Calculated properties

r²SCAN, with a core hole run on InGe4SeI2 [P-3m1, #164], element: Ge finished: site-averaged germanium 3d5/2 XPS binding energy calculated with a core hole = 29.49 eV, site-to-site spread in Ge 3d5/2 binding energy (max − min) = 1.30 eV
r²SCAN, with a core hole run on Pt2NiGe [Fmmm, #69], element: Ge finished: site-averaged germanium 3d5/2 XPS binding energy calculated with a core hole = 29.59 eV, site-to-site spread in Ge 3d5/2 binding energy (max − min) = 0.00 eV